Calculated properties

- CoHfSi in Pnma, #62: GGA-PBEsol density of states within about 0.4 eV of the Fermi level 0.685 states/eV per atom
- Ta4Hf2C5 in C2/m, #12, N_C (next to 6 Hf), site fraction 1/15: r2SCAN+rVV10 density of states within about 0.4 eV of the Fermi level 0.281 states/eV per atom
- ZrHfCTe in P-3m1, #164, Vac_C^{0} (next to 6 Zr), calculated in a cell of 32 atoms: GGA-PBEsol density of states within about 0.4 eV of the Fermi level 0.365 states/eV per atom
- SnGaCu2La in P4/nmm, #129: GGA-PBEsol density of states within about 0.4 eV of the Fermi level 0.446 states/eV per atom